Compound, Space group, Method, Result
Sr2FeNbO6, P4/mmm, LAK, total magnetic moment per atom 0.5 Bohr magnetons per atom
Sc3SnGe, Pm-3m, PBE, ν_VRH 0.251; longitudinal sound velocity v_l (polycrystalline) 5.207 km/s; v_t (polycrystal) 3.002 km/s; Debye temperature from elastic constants 337.7 K